Calculations on a neutral Te atom on Ge's site in bare Ge(001)-2×1 surface (lateral cell area of 1.28 nm²) with r²SCAN+rVV10 (remark: this method missed its lab check; includes a rearrangement of the surface; may include the trapping of the dopant's carrier; the dopant has lost some of that site's bonds) yield an E_seg(9→4), site below a dimer row, negative = favourable of -1.03 eV.